Simulation summary

compound, space group, case, functional, remark, result, measured
Mn2ZrTiO6, R3, -, DFT-PBE, not the ground state, cell volume per atom 12 Å^3/atom, -
SrLaAlO4 (strontium lanthanum aluminum oxide), "I4mm, tetragonal", -, MACE-MPA-0 (machine-learned potential), -, E_form -3.3 eV atom⁻¹, -
CdHgSeTe, P3m1, -, MACE-MPA-0 (machine-learned potential), -, modulus of rigidity (Hill average) 12.97 GPa; polycrystalline Young's modulus (Hill) 34.80 GPa; elastic stiffness c11 55.38 GPa; elastic stiffness c12 30.73 GPa; elastic stiffness c13 23.79 GPa; elastic stiffness c33 62.14 GPa, -
CdNiF4 (cadmium nickel fluoride), "P4/mmm, tetragonal", -, DFT (r2SCAN), not the ground state; doubtful: it includes the strain energy of another functional's geometry, E_form -2.1 eV atom⁻¹, -
half-Heusler MgPtSb, -, -, PET-OMat-S (machine-learned potential), -, cell volume per atom 21 Å^3/atom, -
Sb2Te3, "Pnma, orthorhombic", -, MACE-MPA-0+D3(BJ) (machine-learned potential), -, E_form -0.1 eV atom⁻¹, "Sb2Te3 (rhombohedral, R-3m): formation enthalpy -56.5 kJ/mol (298 K)"
Hg2Zn3S4Se, "R3m, rhombohedral", -, DFT-PBEsol, -, electron band mass 0.07 m0, -
Hf3Zr2N5, Immm, -1.5% uniaxial strain along [010], PET-OMAD-S (machine-learned potential), -, "strain energy 4.572 meV per atom; uniaxial stress (+ tensile, − compressive) -8.713 GPa", -